First-principles data

## ZrMnCo4Ga2 (space group No. 166)
r2SCAN meta-GGA results
ρ: 8.60 g/cc
formation energy ΔEcp relative to the most competing phases: 40 meV per atom
E_coh per atom: 4.48 eV per atom
electronic DOS g(EF): 0.42 per eV per atom

## Y2SnSe2 (space group P4/nmm)
rev-vdW-DF2 results
ρ: 6.07 g/cc
formation energy ΔEcp relative to the most competing phases: 22 meV per atom
electronic DOS g(EF): 0.34 per eV per atom

## Ca2Ge3O8 (space group R-3m)
r2SCAN meta-GGA results
ρ: 4.66 g/cc
formation energy ΔEcp relative to the most competing phases: 68 meV per atom
E_coh per atom: 5.28 eV per atom

## Sn2GeTe3 (space group No. 36)
r2SCAN+rVV10 results
ρ: 6.17 g/cc
formation energy ΔEcp relative to the most competing phases: 37 meV per atom
E_coh per atom: 3.26 eV per atom

## Sr2NiTiO5 (space group No. 123)
r2SCAN+rVV10 results
ρ: 5.43 g/cc
formation energy ΔEcp relative to the most competing phases: 29 meV per atom
E_coh per atom: 6.00 eV per atom

## Li5Pd4Pt (space group No. 187)
r2SCAN meta-GGA results
ρ: 7.96 g/cc
formation energy ΔEcp relative to the most competing phases: 4 meV per atom
E_coh per atom: 3.45 eV per atom
electronic DOS g(EF): 0.29 per eV per atom

## K3Y2ScS6 (space group C2)
r2SCAN meta-GGA results
ρ: 2.95 g/cc
E_coh per atom: 4.84 eV per atom

## MgAuAl (space group No. 129)
r2SCAN meta-GGA results
ρ: 7.47 g/cc
formation energy ΔEcp relative to the most competing phases: 79 meV per atom
E_coh per atom: 3.34 eV per atom
electronic DOS g(EF): 0.40 per eV per atom

## NaLi3Cu2Sn2 (space group No. 115)
r2SCAN meta-GGA results
ρ: 5.14 g/cc
formation energy ΔEcp relative to the most competing phases: 58 meV per atom
E_coh per atom: 2.75 eV per atom
electronic DOS g(EF): 0.29 per eV per atom

## GeSeS (space group No. 52)
vdW-DF-cx results
ρ: 4.33 g/cc
formation energy ΔEcp relative to the most competing phases: 19 meV per atom
measured: GeSeS (α): density 4 g/cm³

## LaNi2P2 (space group No. 139)
r2SCAN meta-GGA results
ρ: 6.57 g/cc
E_coh per atom: 5.06 eV per atom
electronic DOS g(EF): 0.673 per eV per atom

## CuPN2 (space group I-42d)
r2SCAN meta-GGA results
ρ: 5.32 g/cc
formation energy ΔEcp relative to the most competing phases: 16 meV per atom
E_coh per atom: 4.48 eV per atom